{"formula": "GdRhZn", "sg": "Pnma", "xc": "r2SCAN+rVV10", "formation energy from the elements [eV per atom]": -0.70}
{"formula": "CoTi3N", "sg": "Cmcm", "xc": "DFT (r2SCAN)", "formation energy from the elements [eV per atom]": -1.01}
{"formula": "V24CdSr11O72", "sg": "Pm", "xc": "DFT (r2SCAN)", "formation energy from the elements [eV per atom]": -2.77}
{"formula": "BiSb3Se6", "sg": "R3m", "xc": "HSE06+D3", "formation energy from the elements [eV per atom]": -0.30}